Computed values

1. SnGe3C2 in P3m1: GAM (remark: doubtful: it includes the strain energy of another functional's geometry) energy of formation 0.78 eV/atom